crystal; system; functional; remark; result
the reaction cyclo[C(CH2CH3)CH2CH2CH2CH]* → cyclo[C(CH2CH3)CH2CH2CHCH]* + H* on Rh(111); -; optB88-vdW//rev-vdW-DF2; not checked against measurements; ΔE of reaction with adsorbates at infinite separation -0.31 eV
fluorinated α-Al2O3 (0001) surface with an F coverage of 15.3 nm⁻²; ligand transfer F* + SiHCl(CH3)2 → Cl* + SiHF(CH3)2, which hands Cl to a top Al atom (originally bonded to 3 O and 3 F), surface unit cell of 1.37 nm²; RPBE//r2SCAN+rVV10; "not checked against measurements; a surface atom is also pulled from its site; the product has a lower form"; "reaction energy ΔE = E(separated products) − E(separated reactants) 1.63 eV; product desorption energy 0.12 eV"